When wurtzite GaN with Sr on 8.33% of the cation sites and Zr on 8.33% of the cation sites (stress-free, one quasi-random Ga40Sr4Zr4N48 cell, single domain) is calculated with PBEsol (remark: the same calculation in r2SCAN+rVV10 missed its lab check), the piezoelectric strain constant d33 is 5.0 pm/V, the piezoelectric strain constant d31 is -2.4 pm/V, the piezoelectric strain constant d15 is -4.5 pm/V and the d33,f of a substrate-clamped film along the c axis is 3.30 pm/V.